We ran HSE06 on RbVF3 (No. 221) and found that its largest atom-resolved magnetic moment is 2.29 Bohr magnetons, its saturation magnetisation μ_0M_s is 0.00 T and its energy by which FM order is favored over the best competing order is -30 meV per magnetic atom.
We ran r2SCAN+U on Sr2VMoO6 (No. 42) and found that its largest atom-resolved magnetic moment is 1.34 Bohr magnetons, its saturation magnetisation μ_0M_s is 0.00 T and its energy by which FM order is favored over the best competing order is -55 meV per magnetic atom.
We ran r2SCAN on Cu3PdO4 (No. 13) and found that its largest atom-resolved magnetic moment is 0.59 Bohr magnetons, its saturation magnetisation μ_0M_s is 0.00 T and its energy by which FM order is favored over the best competing order is -32 meV per magnetic atom.
When ZrTiGe (No. 139) is calculated with PBE, the largest atom-resolved magnetic moment is 0.18 Bohr magnetons, the saturation magnetisation μ_0M_s is 0.05 T, the modulus of the electron spin polarization P(EF) is 3 % and the energy by which FM order is favored over the best competing order is 0.0 meV per magnetic atom.